Calculated properties

r²SCAN run on CsLiOsO4 (I-4) finished: electron effective mass = 8.88 mₑ
PBEsol run on cubic potassium manganese chloride, (111) biaxial strain, ε = -2% (remark: doubtful) finished: hole effective mass mh* harmonically averaged over directions = 0.956 mₑ
LDA run on U2Rh2Sn (P4/mbm), (001) biaxial strain, ε = +4.5% finished: net magnetic moment μ = 0.44 Bohr magnetons per atom
HSE06 run on CaInI3 (Cmcm) finished: computed electronic band gap = 3.51 eV
PET-OMat-S (machine-learned potential) run on ordered Bi2S0.5Se2.5 (C2/m) finished: frequency of the lowest Γ-point optical mode (negative values denote imaginary frequencies) = -39.74 cm^-1
r²SCAN run on ordered MgSb0.5As1.5 (Cmc2_1), pressurized to 1 GPa finished: computed electronic band gap = 0.78 eV
BEEF-vdW run on Hf4Ni3 (P6/mmm) finished: ΔHf = -0.27 eV per atom
HSE06+D3 run on ordered HfPtS1.5Se2.5 (P3m1), +1% uniaxial deformation along [1-100] finished: average lateral strain = -0.276 %
PBEsol run on Pb5CdSe3Te3 (P3m1) (remark: doubtful) finished: electron effective mass = 0.16 mₑ
WC run on Ti4NiRh (P4/mmm) (remark: doubtful: the average over energy may be far from the value at the Fermi level itself, and can even change the other way) finished: electronic DOS in a window of about ±0.2 eV centered on the Fermi energy = 0.707 states/eV per atom
PET-OMAD-S (machine-learned potential) run on Li3TaSe4 (I-42m) finished: incompressibility = 26 GPa
SG4 run on Au4AgSn (Cmmm) finished: electronic DOS in a window of about ±0.2 eV centered on the Fermi energy = 0.291 states/eV per atom
HSE06 run on AgAuGa2Se4 (I-4), +1.5% uniaxial strain along [100] finished: computed direct band gap = 0.804 eV, elastic strain energy = 0.662 meV/atom, axial stress under uniaxial loading (tensile positive) = 0.590 GPa
r²SCAN run on Pd3In7 (Im-3m), uniaxial strain ∥ [001]: +2.4%, transverse dimensions constant finished: average nearest-neighbour interatomic distance = 2.808 Å, distance from palladium to the closest atom in its first coordination shell = 2.789 Å, maximum first-shell Pd–neighbour separation r_max = 2.961 Å
LDA run on Sr2Ge3Se8 (C2/m), pressurized to 2 GPa finished: electronic DOS in a window of about ±0.4 eV centered on the Fermi energy = 0.333 states/eV per atom
PBEsol run on HfAu5Zn4 (P4/mmm), -1% biaxial strain in the (001) plane (remark: doubtful) finished: elastic strain energy = 1.202 meV/atom
HSE06 run on Pb2AlBiO6 (I4/m) finished: computed electronic band gap = 1.59 eV
r2SCAN+D3(BJ) run on C12H12N2Te2 (P-1), pressurized to 6 GPa finished: maximum first-shell N–neighbour separation r_max = 1.333 Å, relative change in volume ΔV/V0 = -20.92 %
SevenNet-l3i5 (machine-learned potential) run on Ba2HgBi2 (Ibam) (remark: without LO-TO splitting) finished: highest Γ-point phonon frequency = 92 cm^-1
PBEsol run on Ba3FeSn2O9 (P-3m1), +1.6% uniaxial strain along [11-20] finished: cell volume per atom = 13.5 Å^3/atom
MACE-MPA-0 (machine-learned potential) run on RbInHf2O6 (P4/mmm) finished: C44 = 45.41 GPa, ν_VRH = 0.270, longitudinal sound velocity vl (polycrystalline) = 5.548 km/s, transverse wave speed cT in a polycrystalline solid = 3.116 km/s, Debye temperature from elastic constants = 415.2 K
r²SCAN run on Zr2Ir2Zn (P4/mbm) finished: electronic DOS in a window of about ±0.2 eV centered on the Fermi energy = 0.760 states/eV per atom
PBEsol run on CoFe7B4 (Amm2) finished: maximum first-shell Fe–neighbour separation r_max = 2.656 Å
PBEsol run on Mn5Co6Ge (Immm), +1% uniaxial deformation along [001] finished: maximum first-shell Co–neighbour separation r_max = 2.468 Å, average lateral strain = -0.257 %
r²SCAN run on In5GaP3Sb3 (P3m1) finished: lattice constant a = 4.353 Å, c-axis lattice parameter = 21.47 Å, density ρ = 5.193 g/cm^3, average nearest-neighbour interatomic distance = 2.614 Å
SevenNet-0 (machine-learned potential) run on Mn4CoNi7Al4 (P-43m) finished: G_VRH = 34.34 GPa, modulus of elasticity (Hill average) = 95.80 GPa, C11 = 163.9 GPa, C12 = 146.1 GPa, C44 = 76.81 GPa, ν_VRH = 0.395
rev-vdW-DF2 run on SiSe2 (Ibam), at 4 GPa finished: E_onset (α = 10 μm⁻¹) = 2.609 eV, reflectance R at λ = 589 nm = 29.40 %, refractive index at a wavelength of 589 nm = 3.365, absorption index k at 589 nm = 0.106, refractive index at a wavelength of 193 nm = 1.969, absorption index k at 193 nm = 2.472
r2SCAN+rVV10 run on C4H8CuN2O4 (P21/c), at 4 GPa finished: highest spin moment of any atom = 0.640 μ_B
BEEF-vdW run on CaCu3Si2 (P6_3/mmc) finished: electronic DOS in a window of about ±0.4 eV centered on the Fermi energy = 0.345 states/eV per atom
PET-OMat-S (machine-learned potential) run on ZrWTi2Si4 (Pmmm) finished: frequency of the lowest Γ-point optical mode (negative values denote imaginary frequencies) = -100.9 cm^-1
MACE-MPA-0 (machine-learned potential) run on CoPt2Pd (P4/mmm) (remark: without LO-TO splitting) finished: highest Γ-point phonon frequency = 209 cm^-1
r²SCAN run on YInF6 (R-3) finished: electron effective mass = 0.66 mₑ